Calculated properties

formula & symmetry & system & method & remark & result \\
\hline
amorphous In-Zn mixed oxide with a molar In-to-Zn ratio of 1:1 & - & O atom (bonded to 1 In and 3 Zn; 3.67 Å from the defect) at interstitial H (charge -1; as a hydroxyl; nearest metals In at 2.3 Å, In at 2.7 Å, Zn at 2.8 Å, In at 2.8 Å and Zn at 3.0 Å) & HSE06 on r²SCAN geometries & such values missed their lab check; a learned potential made the glass; it may ionize in a larger cell; metals trap two of the electrons, and in HSE06 such forms are almost never as stable as charge +1; includes a lasting rearrangement of the glass & C_Q(¹⁷O) -1.83 MHz \\
gas-phase dissociative ionization e⁻ + SnH2(NMe3) → SnH(NMe3) + H⁺ + 2 e⁻ & - & - & CCSD(T)//ωB97X-D3(BJ) & not checked against measurements & thermodynamic threshold (T = 0 K) 16.38 eV \\
ZnInGaO₄ & R3m, No. 160 & Cd_In & r2SCAN & - & shortest Cd–O separation, defect charge -1 2.30 Å; cadmium displacement from the lattice site in the -1 charge state 0.04 Å \\
gas-phase dissociation Cu(acac)(CO)⁺ → Cu(acac) + CO⁺ & - & acac: acetylacetonato & ωB97M-V//ωB97X-D3(BJ) & not checked against measurements & ΔE_diss(0 K) 7.76 eV \\